First-principles data

When a thin film exposing the (10$\bar{1}$1) face of Pt$_{2}$Sn$_{5}$ (~8 Å thick) is calculated with HSE06 hybrid DFT, the E$_{vac}$ − E$_{F}$ is 4.3 eV.